First-principles data

We ran DFT-r2SCAN on CaPt<sub>6</sub>B<sub>2</sub> (P6/mmm) and found that its distance between the nearest platinum and boron atoms is 2.13 angstrom and its distance between the nearest calcium and platinum atoms is 3.09 angstrom.

When MnNi<sub>6</sub>Rh<sub>2</sub> (C2/m) is calculated with DFT-r2SCAN, the bulk resistivity times mean free path along the axis where the product is largest is 11.7 ×10⁻¹⁶ Ω m² and the transport spin polarisation is 58 %.

When Sn6SiO8 (P63mc) is calculated with DFT-r2SCAN, the average Bader volume of Sn is 24.3 Å^3, the average Bader volume of Si is 2.9 Å^3 and the average Bader volume of O is 15.1 Å^3.

We ran DFT-HSE06 on SrCu3S3 (P63/m) and found that its calculated electronic band gap is 0.00 eV.

When CaAg<sub>2</sub>Zn (Pnma) is calculated with DFT-r2SCAN, the R at λ = 450 nm is 66 %, the R at λ = 550 nm is 73 %, the R at λ = 633 nm is 75 % and the R at λ = 650 nm is 75 %.

When MgAl<sub>2</sub>Cl<sub>8</sub> (C2/c) is calculated with r²SCAN+rVV10 shifted to the HSE06 gap, the absorption threshold for vertical transitions at α = 1 μm⁻¹ is 6.80 eV, the calculated E<sub>onset</sub> − E<sub>g</sub> is 0.18 eV, the absorption threshold for vertical transitions at α = 10 μm⁻¹ is 7.67 eV, the linear absorption coefficient (direct transitions, 589 nm) is 0.00 per μm and the ideal solar cell efficiency for a 0.5 μm thick absorber with direct absorption only is 0.0 %.

We ran DFT-r2SCAN on RuAuZn (P4/nmm) and found that its average Bader volume of Ru is 14.8 Å^3, its average Bader volume of Au is 18.4 Å^3 and its average Bader volume of Zn is 11.6 Å^3.

When Zr<sub>2</sub>VMn<sub>3</sub> (R-3m) is calculated with DFT-r2SCAN, the N_4d(E<sub>F</sub>) of Zr in states/(eV·Zr atom) is 0.50, the N_3d(E<sub>F</sub>) of V in states/(eV·V atom) is 0.32 and the N_3d(E<sub>F</sub>) of Mn in states/(eV·Mn atom) is 0.37.